Crystal  Space group  Functional  max. long-lived d moment (PM state) [μB]  Maximum equal-time d-shell moment [μB]  Quasiparticle mass enhancement
FeRhCo4  Amm2  PBEsol+DMFT  1.732  2.378  2.318